First-principles data

According to r2SCAN+rVV10 with HSE06 band edges, Al on Sb's site in Sb2Te3 (C2/m) (site 4i at 0.24 0 0.68) (remark: further charges may be stable) has a transition level above valence band (0/-2) of 0.15 eV and a transition level below conduction band (0/-2) of 0.37 eV.
At the HSE level, the strontium vacancy in strontium pyrovanadate (C2/m) shows a transition level above valence band (0/-2) of 1.45 eV and a transition level below conduction band (0/-2) of 3.45 eV.